HISi2 in No. 156 | r2SCAN+rVV10 | total magnetic moment per atom 0.0 μB per atom
Sc5Al3 in P63/mcm | DFT-r2SCAN | volume per atom 22 Å^3/atom
MgPt5Se in No. 123 | DFT-r2SCAN | r2SCAN resistivity of a square wire of width 8 nm at 300 K 43.6 μΩ cm
Mg3P2 in No. 164 | DD-r2SCANH | calculated VBM–CBM gap 2.2 eV; vs observed: Mg3P2 (Ia-3): band gap = 1.6 eV (approximate value)
AlCsMo2O8 in No. 147 | DFT-r2SCAN | total magnetic moment per atom 0.0 μB per atom
cubic Laves phase Al2Lu in No. 227 | r2SCAN+rVV10 | density 6.70 g cm⁻³ | signed distance to the hull of all other phases (positive above) -88 meV/atom | cohesive energy per atom 4.57 eV atom⁻¹ | Fermi-level density of states 0.56 per eV per atom; vs observed: density = 6.552 g/cm³ (X-ray density)
CCl4Lu2N2 in No. 12 | DFT-r2SCAN | ε∞ 2.86
I2Sn3Te2 in No. 166 | r2SCAN+rVV10 | formation energy from the elements -0.4 eV atom⁻¹